Computed values

HSE06+SOC predicts that In0.1875Ga0.8125As0.1875P0.8125/GaAs on GaAs(001) has an electron barrier from the first layer into the second of -0.273 eV, a hole barrier from the first layer into the second of -0.289 eV, a calculated first layer's gap of 1.87 eV and a calculated second layer's gap of 1.30 eV.
HSE06+SOC gives the GaAs/In$_{0.25}$Al$_{0.3125}$Ga$_{0.4375}$As$_{0.75}$P$_{0.25}$ heterojunction grown on GaAs(001) an electron barrier from the first layer into the second of 0.189 eV, a hole barrier from the first layer into the second of 0.202 eV, a calculated first layer's gap of 1.30 eV and a calculated second layer's gap of 1.70 eV.
HSE06+SOC gives the InGaAs (In fraction 0.375)/In$_{0.8125}$Ga$_{0.1875}$As$_{0.6875}$P$_{0.3125}$ heterojunction grown on InP(001) an electron barrier from the first layer into the second of 0.0164 eV, a hole barrier from the first layer into the second of 0.110 eV, a calculated first layer's gap of 0.602 eV and a calculated second layer's gap of 0.728 eV.
HSE06+SOC gives the AlGaN (Al fraction 0.1875)/AlGaN (Al fraction 0.8125) heterojunction grown on Al$_{0.1875}$Ga$_{0.8125}$N(0001) an electron barrier from the first layer into the second of 0.815 eV, a calculated first layer's gap of 3.60 eV and a calculated second layer's gap of 4.77 eV.
HSE06+SOC gives the InAlAs (In fraction 0.1875)/In$_{0.3125}$Ga$_{0.6875}$As$_{0.8125}$P$_{0.1875}$ heterojunction grown on GaAs(001) an electron barrier from the first layer into the second of -0.356 eV, a hole barrier from the first layer into the second of -0.400 eV, a calculated first layer's gap of 1.85 eV and a calculated second layer's gap of 1.09 eV.
HSE06+SOC gives the InAsP (P fraction 0.625)/HgCdSe (Hg fraction 0.1875) heterojunction grown on GaSb(110) (remark: this method failed a lab check: barrier for electrons) an electron barrier from the first layer into the second of 0.0180 eV.
HSE06+SOC predicts that the In$_{0.125}$Al$_{0.0625}$Ga$_{0.8125}$As/In$_{0.125}$Al$_{0.3125}$Ga$_{0.5625}$As$_{0.875}$Sb$_{0.125}$ heterojunction grown on GaAs(001) has an electron barrier from the first layer into the second of 0.244 eV, a hole barrier from the first layer into the second of -0.104 eV, a calculated first layer's gap of 1.19 eV and a calculated second layer's gap of 1.33 eV.
HSE06+SOC gives the AlAsP (P fraction 0.375)/AlGaAs (Al fraction 0.8125) heterojunction grown on GaAs(001) an electron barrier from the first layer into the second of 0.269 eV, a hole barrier from the first layer into the second of -0.237 eV, a calculated first layer's gap of 1.93 eV and a calculated second layer's gap of 1.97 eV.
HSE06+SOC gives the AlGaP (Al fraction 0.6875)/In$_{0.1875}$Al$_{0.1875}$Ga$_{0.625}$P heterojunction grown on Al$_{0.625}$Ga$_{0.375}$P(001) an electron barrier from the first layer into the second of 0.240 eV, a hole barrier from the first layer into the second of -0.371 eV, a calculated first layer's gap of 2.23 eV and a calculated second layer's gap of 2.10 eV.
HSE06+SOC gives the In$_{0.1875}$Al$_{0.0625}$Ga$_{0.75}$As/InGaAs (In fraction 0.0625) heterojunction grown on GaAs(001) an electron barrier from the first layer into the second of 0.0545 eV, a hole barrier from the first layer into the second of 0.0152 eV, a calculated first layer's gap of 1.12 eV and a calculated second layer's gap of 1.19 eV.
HSE06+SOC gives Hg0.125Cd0.125Mg0.75Te/Hg0.3125Mg0.6875Se0.3125Te0.6875 on Zn0.1875Cd0.8125Te(001) an electron barrier from the first layer into the second of -0.584 eV, a hole barrier from the first layer into the second of -0.0988 eV, a calculated first layer's gap of 2.23 eV and a calculated second layer's gap of 1.55 eV.
a dielectric-dependent hybrid+SOC gives the PbSn$_{0.5}$Ti$_{0.5}$O$_{3}$/SrSn$_{0.5}$Ti$_{0.5}$O$_{3}$ heterojunction grown on PbSn$_{0.5}$Ti$_{0.5}$O$_{3}$(001) (remark: this method failed a lab check: barrier for electrons) an electron barrier from the first layer into the second of 0.850 eV.
HSE06+SOC predicts that In0.75Al0.25As/In0.5Al0.4375Ga0.0625As0.875Sb0.125 on In0.875Al0.125As(001) has an electron barrier from the first layer into the second of 0.235 eV, a hole barrier from the first layer into the second of -0.0867 eV, a calculated first layer's gap of 0.766 eV and a calculated second layer's gap of 0.914 eV.
HSE06+SOC predicts that the AlAsSb (Sb fraction 0.875)/GaSb heterojunction grown on GaSb(001) has an electron barrier from the first layer into the second of -0.405 eV, a hole barrier from the first layer into the second of -0.514 eV, a calculated first layer's gap of 1.51 eV and a calculated second layer's gap of 0.589 eV.
HSE06+SOC gives Ge/Si on Si0.6Ge0.4(001) an electron barrier from the first layer into the second of -0.641 eV, a hole barrier from the first layer into the second of 0.841 eV, a calculated first layer's gap of 0.660 eV and a calculated second layer's gap of 0.860 eV. Experimentally, the interface of Ge with Si has a conduction band offset of 0.16 eV (Si's edge is the higher, average over several interfaces, amorphous or crystalline overlayers, photoemission). Experimentally, the interface of Si with Ge has a valence band offset of 0.2 eV (Ge's edge is the higher, (111) face, thin Ge overlayer on (111) Si, varies with sample preparation, probably not pseudomorphic, photoemission spectroscopy).
HSE06+SOC gives the GaAs/Al$_{0.4375}$Ga$_{0.5625}$As$_{0.25}$P$_{0.75}$ heterojunction grown on GaAs(001) an electron barrier from the first layer into the second of 0.0356 eV, a hole barrier from the first layer into the second of 0.474 eV, a calculated first layer's gap of 1.30 eV and a calculated second layer's gap of 1.81 eV.